Computed values

Within DFT-r2SCAN, La4Rh3Cu in Pmm2 is found to have a reflectivity at 450 nm of 53 %, a reflectivity at 550 nm of 55 %, a reflectivity at 633 nm of 56 % and a reflectivity at 650 nm of 56 %.
Ag4Au5In in P4/mmm was studied in DFT-r2SCAN, where its reflectivity at 450 nm equals 62 %, its reflectivity at 550 nm equals 84 %, its reflectivity at 633 nm equals 88 % and its reflectivity at 650 nm equals 89 %.